{"formula": "Mo4Ir3Pt", "sg": "Fmm2", "xc": "v2-sregTM", "mean density of states in a window of roughly ±0.2 eV centred on E_F [states/eV per atom]": 0.585}
{"formula": "trigonal HfNbPtS6", "sg": "P3m1, no. 156", "case": "lattice fixed to that of HfTiPtS6", "xc": "r2SCAN+rVV10", "mean density of states in a window of roughly ±0.2 eV centred on E_F [states/eV per atom]": 0.268}
{"formula": "rhombohedral Ta2Ti3Ge", "sg": "R-3m, no. 166", "case": "lattice fixed to that of Ta2V3Ge", "xc": "r2SCAN+SOC", "mean density of states in a window of roughly ±0.2 eV centred on E_F [states/eV per atom]": 1.025}
{"formula": "tetragonal VMo5Al2", "sg": "P-4m2, no. 115", "xc": "LDA+SOC", "mean density of states in a window of roughly ±0.2 eV centred on E_F [states/eV per atom]": 0.357}
{"formula": "HfMn3P2", "sg": "I4mm", "xc": "PBEsol", "mean density of states in a window of roughly ±0.2 eV centred on E_F [states/eV per atom]": 0.645, "DOS spin polarization near E_F [%]": -0.09, "G_H [GPa]": 93.09, "E_VRH [GPa]": 238.2, "elastic tensor component C11 [GPa]": 268.9, "elastic tensor component C12 [GPa]": 145.5}
{"formula": "orthorhombic TaRuO4", "sg": "Cmmm, no. 65", "xc": "AM05", "mean density of states in a window of roughly ±0.2 eV centred on E_F [states/eV per atom]": 0.686, "maximum atom-resolved spin moment [μB]": 0.000}
{"formula": "trigonal Ti6N2O", "sg": "P-31m, no. 162", "xc": "r2SCAN+rVV10", "mean density of states in a window of roughly ±0.2 eV centred on E_F [states/eV per atom]": 0.731}
{"formula": "TiTa2W5", "sg": "I4/mmm", "xc": "WC", "mean density of states in a window of roughly ±0.2 eV centred on E_F [states/eV per atom]": 0.820}
{"formula": "Sr2Li2CoO2S2", "sg": "I4/mmm", "case": "+1.5% uniaxial strain along [001]", "xc": "r2SCAN", "mean density of states in a window of roughly ±0.2 eV centred on E_F [states/eV per atom]": 0.225, "DOS spin polarization near E_F [%]": -75.89, "maximum atom-resolved spin moment [μB]": 2.200, "strain energy [meV atom⁻¹]": 0.730, "uniaxial stress σ (positive in tension) [GPa]": 1.175}
{"formula": "trigonal Y3Sb2Se", "sg": "P-3m1, no. 164", "xc": "r2SCAN", "mean density of states in a window of roughly ±0.2 eV centred on E_F [states/eV per atom]": 0.288, "unscreened plasma energy averaged over polarisation directions [eV]": 3.618, "basal-plane Drude plasma energy ħω_p [eV]": 3.874, "ħω_p,c [eV]": 3.042, "mean ρ_0 × λ over crystal directions [10⁻¹⁶ Ω m²]": 26.92, "basal-plane ρλ [10⁻¹⁶ Ω m²]": 23.69}
{"formula": "cubic MgYCu4", "sg": "F-43m, no. 216", "case": "lattice fixed to that of MgYCo4", "xc": "r2SCAN+rVV10", "mean density of states in a window of roughly ±0.2 eV centred on E_F [states/eV per atom]": 0.422}
{"formula": "trigonal AgZn2", "sg": "P-3m1, no. 164", "case": "lattice fixed to that of PtZn2", "xc": "PBEsol", "mean density of states in a window of roughly ±0.2 eV centred on E_F [states/eV per atom]": 0.247, "average electron speed at the Fermi level [10⁵ m/s]": 11.96}
{"formula": "hexagonal Zr2InN", "sg": "P63/mmc, no. 194", "case": "-0.75% (0001) biaxial strain", "xc": "r2SCAN+SOC", "mean density of states in a window of roughly ±0.2 eV centred on E_F [states/eV per atom]": 0.392, "strain energy [meV atom⁻¹]": 1.566, "direction-averaged in-plane stress σ_ip (positive for tension) [GPa]": -1.936}
{"formula": "orthorhombic Ta2ZnAl", "sg": "Amm2, no. 38", "case": "+1% (001) biaxial strain", "xc": "HSEsol", "mean density of states in a window of roughly ±0.2 eV centred on E_F [states/eV per atom]": 0.345, "average electron speed at the Fermi level [10⁵ m/s]": 4.796, "strain energy [meV atom⁻¹]": 3.462, "direction-averaged in-plane stress σ_ip (positive for tension) [GPa]": 3.436}
{"formula": "Ti2Pt2NiCuAl2", "sg": "P-4m2", "case": "at 10 GPa", "xc": "MS-B86bl", "mean density of states in a window of roughly ±0.2 eV centred on E_F [states/eV per atom]": 0.574}
{"formula": "hexagonal NbRuSi", "sg": "P-6m2, no. 187", "case": "+2% (10-10) biaxial strain", "xc": "rev-vdW-DF2", "mean density of states in a window of roughly ±0.2 eV centred on E_F [states/eV per atom]": 0.565, "average electron speed at the Fermi level [10⁵ m/s]": 5.007, "strain energy [meV atom⁻¹]": 12.92, "direction-averaged in-plane stress σ_ip (positive for tension) [GPa]": 6.488}
{"formula": "orthorhombic HfGaZn", "sg": "Imma, no. 74", "case": "lattice fixed to that of HfGaAl", "xc": "r2SCAN", "mean density of states in a window of roughly ±0.2 eV centred on E_F [states/eV per atom]": 0.510, "unscreened plasma energy averaged over polarisation directions [eV]": 3.962, "mean ρ_0 × λ over crystal directions [10⁻¹⁶ Ω m²]": 14.65}
{"formula": "tetragonal Ag2BC2", "sg": "I4/mmm, no. 139", "xc": "HSE06", "mean density of states in a window of roughly ±0.2 eV centred on E_F [states/eV per atom]": 0.300, "G_H [GPa]": 20.65, "E_VRH [GPa]": 55.35, "elastic tensor component C11 [GPa]": 180.2, "elastic tensor component C12 [GPa]": 122.2, "elastic tensor component C13 [GPa]": 17.97}
{"formula": "hexagonal AlGa", "sg": "P-6m2, no. 187", "case": "lattice fixed to that of MgGa", "xc": "HSE03", "mean density of states in a window of roughly ±0.2 eV centred on E_F [states/eV per atom]": 0.390, "average electron speed at the Fermi level [10⁵ m/s]": 16.35}
{"formula": "rhombohedral SrCa2Zn2Ga2", "sg": "R-3m, no. 166", "xc": "r2SCAN", "mean density of states in a window of roughly ±0.2 eV centred on E_F [states/eV per atom]": 0.348}
{"formula": "Nb2W4Mo3", "sg": "P-3m1", "xc": "PBEsol", "mean density of states in a window of roughly ±0.2 eV centred on E_F [states/eV per atom]": 0.499, "G_H [GPa]": 122.0, "E_VRH [GPa]": 318.9, "elastic tensor component C11 [GPa]": 429.3, "elastic tensor component C12 [GPa]": 192.8, "elastic tensor component C13 [GPa]": 206.2}
{"formula": "hexagonal Ta4N2PAs", "sg": "P-6m2, no. 187", "xc": "PBEsol", "mean density of states in a window of roughly ±0.2 eV centred on E_F [states/eV per atom]": 0.485, "G_H [GPa]": 93.18, "E_VRH [GPa]": 247.6, "elastic tensor component C11 [GPa]": 322.8, "elastic tensor component C12 [GPa]": 154.9, "elastic tensor component C13 [GPa]": 214.3}
{"formula": "orthorhombic Nb3Ru4Al", "sg": "Cmmm, no. 65", "xc": "HSE06", "remark": "doubtful: the k-mesh, or the interpolation on it, may be too coarse", "mean density of states in a window of roughly ±0.2 eV centred on E_F [states/eV per atom]": 0.482}
{"formula": "tetragonal ScTiCu4Al2", "sg": "P4/mmm, no. 123", "xc": "HSE06", "mean density of states in a window of roughly ±0.2 eV centred on E_F [states/eV per atom]": 0.223}
{"formula": "tetragonal Ga4NPAs2", "sg": "P-42m, no. 111", "xc": "LDA", "mean density of states in a window of roughly ±0.2 eV centred on E_F [states/eV per atom]": 0.083}
{"formula": "tetragonal Si5C", "sg": "I-4m2, no. 119", "case": "under 2.5 GPa pressure", "xc": "PBEsol+D3(BJ)", "mean density of states in a window of roughly ±0.2 eV centred on E_F [states/eV per atom]": 0.059}
{"formula": "orthorhombic CsPtH2", "sg": "Cmcm, no. 63", "xc": "r2SCAN+D3(BJ)", "remark": "doubtful: the k-mesh, or the interpolation on it, may be too coarse", "mean density of states in a window of roughly ±0.2 eV centred on E_F [states/eV per atom]": 0.077}
{"formula": "tetragonal Ti3Ge", "sg": "I4/mmm, no. 139", "xc": "BEEF-vdW", "mean density of states in a window of roughly ±0.2 eV centred on E_F [states/eV per atom]": 1.014, "average electron speed at the Fermi level [10⁵ m/s]": 2.427, "G_H [GPa]": 64.00, "E_VRH [GPa]": 163.9, "elastic tensor component C11 [GPa]": 171.4, "elastic tensor component C12 [GPa]": 127.0}
{"formula": "Nb3RuCN2", "sg": "Immm", "xc": "HSE06", "mean density of states in a window of roughly ±0.2 eV centred on E_F [states/eV per atom]": 0.462}
{"formula": "cubic HfRuRhGa", "sg": "F-43m, no. 216", "case": "+4.5% (001) biaxial strain", "xc": "SCAN", "mean density of states in a window of roughly ±0.2 eV centred on E_F [states/eV per atom]": 0.145, "strain energy [meV atom⁻¹]": 72.29, "direction-averaged in-plane stress σ_ip (positive for tension) [GPa]": 16.40}
{"formula": "hexagonal LaPt3Cu2", "sg": "P6/mmm, no. 191", "xc": "HSE06", "mean density of states in a window of roughly ±0.2 eV centred on E_F [states/eV per atom]": 0.342}
{"formula": "cubic Lu3AlN", "sg": "Pm-3m, no. 221", "xc": "OFR2", "mean density of states in a window of roughly ±0.2 eV centred on E_F [states/eV per atom]": 0.371}